Calculated properties

| crystal | symmetry | method | result |
|---|---|---|---|
| triclinic NiV₂O₆ | P-1, triclinic | HSE06, on the structure from r²SCAN+U | electronic permittivity 5.03 |
| tetragonal AgAl₃As₂Te₂ | P-4m2, tetragonal | r2SCAN meta-GGA | electronic permittivity 8.00; lowest optical vibration at Γ 33 cm⁻¹; highest vibration at Γ, with the longitudinal shift 379 cm⁻¹ |